r2SCAN+rVV10 gives the band of the Si-O stretch of OH bonded to Si (mixed with the motion of the slab's own bonds; bend of OH bonded to Si; one mode per cell) at the reacting site before the step O-Hf(C5H5)(NMe2)(OH)* + H2O → O-Hf(C5H5)(OH)2* + HNMe2 (earlier: HfCp(NMe2)3 binds at O-H and loses NMe2 as HNMe2, then H2O replaces the grafted group's NMe2 with OH, releasing HNMe2) on α-cristobalite SiO₂(101) slab bearing 4.9 single silanols (≡Si-OH) per square nanometer of surface (simulation cell of 1.6 nm²) (remark: such values missed their lab check in r2SCAN+rVV10) a harmonic frequency ω of 945 cm^-1 and a harmonic wavenumber after deuteration (H → D) of 917 cm^-1.
r2SCAN with half a core hole gives an O atom (neighbours Ga at 1.85 Å (which has 4 O), Ga at 1.89 Å (4 O), Zn at 2.03 Å (4 O); 2.53 Å from the defect) at an O vacancy (charge +2; the missing O was bonded to 1 In, 1 Ga and 1 Zn; nearest metals Zn at 2.4 Å, In at 2.5 Å, Ga at 2.7 Å, Zn at 3.0 Å and In at 3.2 Å) in a-InGaZnO₄ at a low density of 5.53 g/cm³ (broadened by 1 eV, energy scale aligned to the experimental peak of ZnO) (remark: not checked against measurements; a learned potential made the glass) a height of the only peak in the O K-edge absorption cross-section of 1.54 Mb.